According to DFT-HSE06, Gd3CuO6 (P-1) (temperature: 300, grain: 20) has a 4-phonon scattering normalised by total scattering for heat-transporting modes at 300 K (phonon Boltzmann equation, HSE06 hybrid DFT) of 16.4 % and a phonon mean-free-path at a normalised accumulated thermal conductivity of 0.5 at 300 K (Peierls–Boltzmann equation, HSE06) of 18.2 nm.

According to DFT-r2SCAN, BaZnB2O5 (C2) has a LTC in the direction of easiest heat flow at 300 K from the phonon Boltzmann equation at the r2SCAN level of 4.44 W/(m K).

At the DFT-r2SCAN level, La3ZnRhS7 (P63) shows a heat of formation of -1.8 eV/atom.

According to DFT-r2SCAN, Zr15VO32 (P1) has a shear modulus of 87 GPa and a tensile modulus of 228 GPa.

At the DFT-r2SCAN level, Zr3Cu4Ge2 (P-62m) shows a bulk modulus B of 145 GPa.

According to DFT-r2SCAN, double perovskite Sr2LuBiO6 has a heat of formation of -2.7 eV/atom.

At the DFT-r2SCAN level, K4ThO4 (P-1) shows a shear modulus of 10 GPa and a tensile modulus of 26 GPa.

At the r2SCAN+rVV10 level, a (0001)-oriented surface of Hf2Te3 (P63/mmc) shows a work function Φ of 4.5 eV.

At the DFT-r2SCAN level, Y4BSe3 (Cmmm) shows a heat of formation of -1.7 eV/atom.

At the AMSET without the carriers' screening of phonons (r2SCAN's bands fitted to HSE06's, with spin-orbit coupling) level, Rb2GeS3 (C2/m) (temperature: 600, bands: hse06, carriers: holes, doping: 19) shows a p-type Seebeck coefficient S (10¹⁹ cm⁻³, 600 K, AMSET) of 552 μV/K, a maximum p-type power factor at 600 K from AMSET of 0.4 μW/(cm K²), a peak thermoelectric power factor (PF) for holes along the most favorable axis calculated with AMSET at 600 K of 0.7 μW/(cm K²), a best-to-worst-axis S²σ ratio at 600 K from AMSET, at the hole concentration that maximises the best-axis S²σ of 3.9 and a maximum p-type thermoelectric figure of merit at 600 K (assumed κL) of 0.02.

According to DFT-r2SCAN, Ta3W4 (I4/mmm) has a density ρ of 18.19 g/cc, an energy above the lowest-energy combination of other phases of 17 meV atom⁻¹, an atomization energy per atom of 8.06 eV/atom and a DOS at the Fermi level of 0.51 per eV per atom.

According to r2SCAN+rVV10, In3Te2Se2 (C2/m) has a shear modulus of 24 GPa and a tensile modulus of 62 GPa.